Simulation summary

Q: What does B2GP-PLYP-D3(BJ)//ωB97X-D3(BJ) give for gas-phase negative ion formation via e⁻ + GaCl2(OH) → GaCl(OH) + Cl⁻ (remark: not checked against measurements)?
A: The thermochemical threshold energy at 0 K is 0.66 eV.

Task: estimate the B2GP-PLYP-D3(BJ)//ωB97X-D3(BJ) result for the gas-phase ion-pair formation e⁻ + BMe2(OH) → BMe(OH)⁺ + CH3⁻ + e⁻ (remark: not checked against measurements).
Answer: thermochemical threshold energy at 0 K 10.50 eV

Task: estimate the r2SCAN-D4//ωB97X-D3(BJ) result for the gas-phase dissociative electron attachment e⁻ + SnCl3(OAc) → SnCl3 + OAc⁻ (remark: not checked against measurements).
Answer: thermochemical threshold energy at 0 K 0.38 eV

Q: What does ωB97M-V//ωB97X-D3(BJ) give for the gas-phase dissociative ionization e⁻ + HfF2(OH)2 → HfF2(OH)⁺ + OH + 2 e⁻ (remark: not checked against measurements)?
A: The thermochemical threshold energy at 0 K is 13.17 eV.